[r2SCAN] tetragonal V8Zn (I4/mmm): total magnetic moment per atom = 0.00 μ_B/atom
[r2SCAN+rVV10] monoclinic Hf2NbSe6 (C2/m): average Bader volume per Hf atom = 12.9 Å^3, average Bader volume per Nb atom = 13.7 Å^3, average Bader volume per Se atom = 30.4 Å^3
[r2SCAN] orthorhombic Y3Ga8Al3 (Immm): imaginary dielectric function ε2 (interband only) at 0.5 eV = 110, imaginary dielectric function ε2 (interband only) at 0.75 eV = 77, imaginary dielectric function ε2 (interband only) at 1 eV = 63, imaginary dielectric function ε2 (interband only) at 1.25 eV = 50, imaginary dielectric function ε2 (interband only) at 1.5 eV = 41, imaginary dielectric function ε2 (interband only) at 2 eV = 30
[HSE06] tetragonal SrAgTe2 (I4/mmm): calculated VBM–CBM gap = 0.00 eV